Simulation summary

r2SCAN run on cubic zinc monoselenide, substitutional phosphorus impurity at the selenium site (P_Se), charge state -1 finished: P self-force constant (same in all directions) = 13.0 eV/Å²
r2SCAN run on amorphous Ga-Zn-O with Ga:Zn = 1:2, O atom (bonded to 1 Ga and 3 Zn; to 1 Ga and 2 Zn without the defect; 3.58 Å from the defect) at interstitial H (charge -1; as a hydroxyl; nearest metals Ga at 2.4 Å, Zn at 2.5 Å, Zn at 2.5 Å, Zn at 2.7 Å and Zn at 2.7 Å) (remark: not checked against measurements; a learned potential made the glass; metals trap two of the electrons, and in HSE06 such forms are almost never as stable as charge +1; includes a lasting rearrangement of the glass; without the cell's charged background, about 0.2 eV higher per unit of positive charge; with the core hole its sign may differ) finished: O 1s binding energy shift without final-state effects, relative to the O average in the defect-free film = 0.22 eV, initial-state chemical shift of the O 1s XPS binding energy from the same atom's defect-free value = -0.07 eV
PBEsol on r2SCAN geometries run on RhAl (rhodium aluminide) in Pm-3m, substitutional yttrium impurity at the rhodium site (Y_Rh) (remark: not checked against measurements; may not be converged with the cell's size) finished: defect formation energy of dissolved Y, chemical potentials fixed by bulk Y and bulk Rh = 3.85 eV
rev-vdW-DF2//r2SCAN+rVV10 run on (10-10)-oriented β-phase Si3N4 with 3 Br in place of each of 1.5 N atoms per nm² of its originally bare surface, reaction N(surface) + 3 HBr(g) → 3 Br(surface) + NH3(g), periodic surface cell, 1.32 nm² in area (remark: not checked against measurements; a rebuilt layer, which a real surface needn't reach) finished: mean reaction energy between zero coverage and this coverage = -5.24 eV, average reaction energy from 0.8 per nm² to this coverage = -3.43 eV
rev-vdW-DF2 run on MoO(CH2CHCH2)* → MoO* + CH2CHCH2* on Mo(111) (remark: this method missed its lab check; DFT didn't follow the whole path) finished: forward activation barrier from the adsorbed reactant = 0.59 eV
ωB97X-D3(BJ) run on the transition state of the gas-phase protolysis Sn(CH3)F3 + HF → SnF4 + CH4, singlet path finished: Sn···C separation in the bond undergoing cleavage = 2.29 Å, Mayer bond index of the breaking Sn···C bond = 0.70, H···F separation in the bond undergoing cleavage = 1.23 Å, Mayer bond index of the breaking H···F bond = 0.36, Sn···F separation in the nascent bond = 2.09 Å, Mayer bond order (MBO) of the Sn–F bond being formed = 0.48
LAK on r2SCAN geometries run on amorphous indium gallium zinc oxide with an atomic ratio of In:Ga:Zn = 2:3:1, O atom (bonded to 1 In, 1 Ga and 1 Zn; 2.69 Å from the defect) at interstitial H (charge -1; as a hydroxyl; nearest metals Zn at 2.4 Å, In at 2.5 Å, In at 2.5 Å, Ga at 2.7 Å and Ga at 2.7 Å) (remark: such values missed their lab check; a learned potential made the glass; metals trap two of the electrons, and in HSE06 such forms are almost never as stable as charge +1) finished: C_Q(¹⁷O) = 3.18 MHz
a mean-field microkinetic model on optB88-vdW//rev-vdW-DF2 (worse than guessing on published processes) run on cobalt thermal ALD on the Co(0001) surface by alternating Co(CH2CHCH2)(CO)3 and H2O2 pulses, doses: 10 Pa for 2 s then 100 Pa for 10 s, with 5 s purges (remark: this model missed its lab check; the model has no sink for the precursor's carbon, so any that stays limits growth; no sign that the precursor is stable; saturation is unsure, as dense layers rebuild the surface) finished: maximum ALD window temperature in a 50–400 °C scan = 400 °C
rev-vdW-DF2 run on OH adsorbed on Ir(211) precovered with 1.6 (EtCp) per nm², 1.82 nm² cell (remark: this method missed its lab check on clean surfaces) finished: formation energy ΔE_f with respect to gaseous H2O and H2 = -0.61 eV
LAK ΔSCF on r2SCAN geometries run on amorphous In-Ga-Zn oxide (In:Ga:Zn = 1:1:4), Zn atom (neighbours O at 1.94, 2.03 and 2.04 Å; H at 1.69 Å; nearest metal Zn at 2.67 Å; 1.69 Å from the defect) at an O vacancy holding one H (charge +1; as H on metal; the missing O was bonded to 1 In and 3 Zn; nearest metals Zn at 1.8 Å, Zn at 1.8 Å, Zn at 2.0 Å, In at 2.4 Å and Ga at 3.6 Å) (remark: not checked against measurements; a learned potential made the glass; without the cell's charged background, about 0.2 eV higher per unit of positive charge) finished: Zn 2p core-level shift (CLS) from the mean Zn binding energy in the pristine film = 0.95 eV
HSE06 on r2SCAN geometries run on Bi2O2Se in I4/mmm, cleavage on the (001) plane, anti-ThCr2Si2-type structure, a cut that shares one atomic plane's atoms between the two sides, with O outermost on both sides (remark: not checked against measurements; the clean faces are a reconstruction, which may need heat to form; may depend on the slab's thickness) finished: relaxed work of separation W_sep in the 1×1 surface cell (both surfaces combined) = 2.21 J m-2
r2SCAN+rVV10//rev-vdW-DF2 run on reaction C2H5* → C2H4* + H* on Al-terminated Al3Ta(110) precovered with 4.3 C2H5 per nm², slab area 1.4 × 10⁻¹⁴ cm² per cell (remark: not checked against measurements) finished: reaction energy at infinite separation of the adsorbed species = 0.39 eV
PBEsol (partly with r2SCAN force constants) + T-matrix and Boltzmann transport run on cubic diindium trioxide, substitutional beryllium impurity at the indium site (Be_In), beryllium relaxed away from the ideal C2 indium position, +3 charged defects at 1×10²⁰ per cm³, scattering by free carriers omitted (remark: the same calculation in r2SCAN missed its lab check on dopants that give free carriers; the defect's scattering is probably a little low) finished: mean phonon scattering rate at 0.5 THz due solely to defect-induced IFC changes = 0.16 ns⁻¹, mean phonon scattering rate at 1 THz due solely to defect-induced IFC changes = 2.6 ns⁻¹, mean phonon scattering rate at 1.5 THz due solely to defect-induced IFC changes = 14 ns⁻¹, mean phonon scattering rate at 2 THz due solely to defect-induced IFC changes = 65 ns⁻¹, mean phonon scattering rate at 3 THz due solely to defect-induced IFC changes = 140 ns⁻¹, mean phonon scattering rate at 4 THz due solely to defect-induced IFC changes = 130 ns⁻¹
r2SCAN on HSE06 geometries run on sapphire (aluminum(III) oxide), substitutional manganese impurity at the aluminum site (Mn_Al), charge +1, spin 3/2, about C3 symmetry, nucleus: Al with 6 O at 1.84 to 2.02 Å, 3.57 Å from the atom with the most spin, mean of 3 alike finished: ²⁷Al quadrupolar coupling constant = 3.01 MHz, site spin magnetisation (Voronoi-cell integration) = 0.003 electrons
r2SCAN+rVV10//rev-vdW-DF2 run on reaction Ni(CH3N(CH3)CH2C(CH3)O)(dmap)* → Ni(dmap)* + CH3N(CH3)CH2C(CH3)O* on Ni(111), dmap: 1-dimethylamino-2-propoxide (remark: the same calculation in rev-vdW-DF2 missed its lab check; no saddle was found on the path) finished: E_max(proposed path) − E(adsorbed reactant) = 0.53 eV
rev-vdW-DF2 run on bare Al(111), ordered monolayer of the sulfonic acid C8H18O3S (R-SO3H → RSO3* + ½ H2, R = octyl), 4.15 molecules per nm², 2 per cell (remark: this kind of calculation missed its lab check; such changes were mostly too negative; a thicker slab binds a little more weakly) finished: work function difference (coated minus uncoated) = -0.84 eV
HSE06 run on rutile germanium(IV) oxide in P4_2/mnm, substitutional gold impurity at the germanium site (Au_Ge), charge -1, spin 1, about D2h symmetry, nucleus: O with 3 Ge at 1.85 to 1.90 Å, 4.39 Å from the atom with the most spin, mean of 2 alike finished: site-projected net spin of p character (PAW sphere) = 0.009 electrons
r2SCAN run on amorphous In-Ga-O with In:Ga = 3:1, O atom (neighbours In at 2.07 Å (which has 5 O), In at 2.13 Å (6 O), In at 2.14 Å (5 O)), quenched, defect-free, sample ID 8 (remark: not checked against measurements; a learned potential made the glass) finished: O 1s binding energy shift without final-state effects, relative to the O average in the defect-free film = -0.17 eV
r2SCAN run on wurtzite gallium mononitride, substitutional rhenium impurity at the gallium site (Re_Ga), charge state +4 finished: average partial charge from Bader analysis of 4 nitrogen atoms 1.8 Å away from the defect center = -1.35 e, N Bader charge (one atom, 3.2 Å from the defect center) = -1.61 e, average partial charge from Bader analysis of 12 gallium atoms 3.3 Å away from the defect center = 1.62 e
harmonic transition-state theory on RPBE//rev-vdW-DF2 run on SiH4* → SiH3* + H* on Si-terminated CoSi2(111) with 3.4 EtCp nm⁻² preadsorbed, slab area 1.49 × 10⁻¹⁴ cm² per cell (remark: the layer has a lower arrangement that the search missed; the barrier may be too high, as the path starts above the reactants' lowest state; DFT didn't follow the whole path; the reactant is unbound in this method, so this means little) finished: log10 of the forward rate constant in s⁻¹ at 200 °C = 1.2, log10 of the forward rate constant in s⁻¹ at 300 °C = 2.9, log10 of the forward rate constant in s⁻¹ at 400 °C = 4.0
HSE06 on r2SCAN+rVV10 geometries run on bilayer of GaSe-type In2SSe (S-In-In-Se from the bottom) in AbbA BaaB stacking, sites labeled bottom to top, uppercase for anions and lowercase for cations (remark: not checked against measurements) finished: valence band maximum with respect to the top-side vacuum level, at 0.19 of the Γ→K distance = -6.255 eV, share of the VBM partial charge density in layer 1 from the bottom = 60 %, share of the VBM partial charge density in layer 2 from the bottom = 40 %, zone-center conduction-band minimum (CBM) measured from the upper-surface vacuum level = -4.195 eV, layer-projected weight of the conduction band minimum (CBM) on layer 1 from the bottom = 37 %, layer-projected weight of the conduction band minimum (CBM) on layer 2 from the bottom = 63 %
r2SCAN + one-dimensional multiphonon theory with HSE06 coupling run on wurtzite ZnO in P63mc, Ag on Zn's site next to a vacancy of Zn, net spin 0 μB at charge -1 and 1 μB at charge -2 (remark: from an extrapolated curve; other routes probably dominate; depends on where the coupling is taken; such values missed their lab check badly, and real capture can be far faster) finished: hole capture cross-section σ_p at 300 K via direct multiphonon emission, defect charge q = -2 before capture = 1.9e-14 cm²
HISS run on H interstitial near the interface between Al2O3 and In-terminated InAs(001), 2.1 Å into the InAs from interface 2, the lower cation-terminated (001) face of InAs against Al2O3, bonded to 1 As at charge +1, bonded to 1 In at charge -1 (remark: one site in one model; a metastable level in HSE06; includes a wider rearrangement of the stack; not converged with the cell's size; a charge may be bound only by the small cell; the same calculation in HSE06 missed its lab check) finished: thermodynamic charge-state transition energy (0/-1) from the valence band top of InAs = 0.39 eV
r2SCAN+rVV10 run on H2O2 adsorbed on bare Pd(111), coverage 0.95 per nm², reacted: split into 2 × OH (on Pd), 1 O-O bond opened (remark: this method missed its lab check; other products may be lower) finished: reactive chemisorption energy, gas-phase reference (negative = exothermic) = -2.86 eV